First-principles data

At the DFT (r2SCAN) level, the hafnium copper gallium germanide Hf₂CuGaGe₂ (Immm) shows an E_f of -0.46 eV per atom.
At the DFT (r2SCAN) level, Mg₂NiIr₂Ga intermetallic (Cmcm) shows an E_f of -0.44 eV per atom.
At the DFT (r2SCAN) level, the palladium platinum boride Pd₂PtB (C222₁) shows an E_f of -0.26 eV per atom.
At the DFT (r2SCAN) level, FeCo₂ intermetallic (P4/mmm) shows an E_f of -0.14 eV per atom.
At the hybrid DFT (HSE06) level, Na3CaY3O7 (R3) shows an E_f of -2.89 eV per atom.
At the r2SCAN+rVV10 level, GaCrSe3 (R3m) shows an E_f of -0.76 eV per atom.
According to r2SCAN+rVV10, Cd₃(SH)S₂Cl (C2/c) has an E_f of -0.77 eV per atom.
At the r2SCAN+rVV10 level, Ca₂SeS (P-4m2) shows an E_f of -2.06 eV per atom.
According to DFT (r2SCAN), NiOs9Cu6Zn2H2 (P3m1) has an E_f of 0.05 eV per atom.
According to DFT (r2SCAN), W₂CoIn intermetallic (Cmcm) has an E_f of 0.13 eV per atom.
At the r2SCANh level, In₁₅Mo₈SbO₄₈ (Cmm2) shows an E_f of -1.88 eV per atom.
According to revTPSS, the potassium zinc oxide K₂ZnO₂ (I4/mmm) has an E_f of -1.25 eV per atom.
At the DFT (r2SCAN) level, the rubidium manganese zinc arsenide RbMnZnAs₂ (I-4m2) shows an E_f of -0.55 eV per atom.
According to DFT (r2SCAN), TlMg₅Cd₂InSe₈ (P2/m) has an E_f of -1.10 eV per atom.
At the r2SCANh level, RuSb₃₂O₄₇ (P1) shows an E_f of -1.32 eV per atom.
At the DFT (r2SCAN) level, CaPa₂CO₄ (R-3m) shows an E_f of -2.93 eV per atom.
According to r2SCAN+rVV10, CoSbAs (P2₁/c) has an E_f of -0.24 eV per atom.
According to r2SCAN+rVV10, Y₂O₂Se (I4/mmm) has an E_f of -3.42 eV per atom.
According to DFT (r2SCAN), the titanium tin fluoride TiSnF₆ (R-3) has an E_f of -3.17 eV per atom.
At the r2SCANh level, Ca8Ge15RuO40 (Pm) shows an E_f of -2.24 eV per atom.
According to r2SCAN+rVV10, V2WMo2O12 (P21/c) has an E_f of -2.31 eV per atom.
At the r2SCAN+rVV10 level, TlBi₁₅O₈F₃₂ (P1) shows an E_f of -2.35 eV per atom.
At the DFT (r2SCAN) level, Ni₄OsPt₁₀Zn intermetallic (P4/mmm) shows an E_f of -0.13 eV per atom.
According to DFT (PBEsol), the molybdenum antimonide Mo₃Sb (Pm-3n) has an E_f of 0.07 eV per atom.